First-principles data

Pb2ZrSnO6 (Cm) (-1.2% biaxial strain in the (001) plane) was studied in HSE06@PBE, where its calculated band gap equals 3.71 eV.
Within GFN1-xTB (tight binding), monoclinic Ge5Si9 (C2, monoclinic) (under biaxial strain of -0.8% in the (001) plane) (remark: doubtful: the gap is so narrow that the bands may be inverted) is found to have an electron effective mass of 0.34 electron masses.